Computed values

Calculations on NiFe (space group R-3m) with DFT-PBEsol yield a density of states within about 0.2 eV of the Fermi energy of 0.904 states/eV per atom, an average band velocity magnitude at E$_F$ of 3.506 10⁵ m/s, an electron spin polarization in an energy window around E$_F$ of -57.34 % and a highest spin moment of any atom of 2.539 μB. Experiment gives Fe0.5Ni0.5 (alloy, Fm-3m) an ordered moment of 2.54 μB (single crystal, for Fe, 300 K, disordered, neutron scattering).

Calculations on TaVN$_2$ (space group P$\bar{6}$m2) with DFT (LDA) (remark: doubtful) yield a density of states within about 0.2 eV of the Fermi energy of 0.098 states/eV per atom.

With DFT-PBEsol, we obtain for a sheet of SnZrBi2Br2 (remark: doubtful) a density of states within about 0.2 eV of the Fermi energy of 0.464 states/eV per atom.

Calculations on TaW$_4$N$_5$ (space group P$\bar{6}$m2) with DFT-PBEsol yield a density of states within about 0.2 eV of the Fermi energy of 0.447 states/eV per atom.

With LDA (VWN), we obtain for TaNbO4 (space group Cmmm) a density of states within about 0.2 eV of the Fermi energy of 0.469 states/eV per atom.

With DFT-PBE, we obtain for fcc copper a density of states within about 0.2 eV of the Fermi energy of 0.306 states/eV per atom and an average band velocity magnitude at E$_F$ of 10.77 10⁵ m/s.

Calculations on Hf$_4$Zr$_3$Sn (space group Pmm2) (-1.5% strain applied along the [010] axis) with DFT-PBEsol yield a density of states within about 0.2 eV of the Fermi energy of 0.879 states/eV per atom, an energy relative to the unstrained structure of 2.045 meV atom⁻¹ and a uniaxial stress σ (positive in tension) of -2.292 GPa.

Calculations on HfNi2Si2 (space group I4/mmm) with PBE+SOC yield a density of states within about 0.2 eV of the Fermi energy of 0.536 states/eV per atom.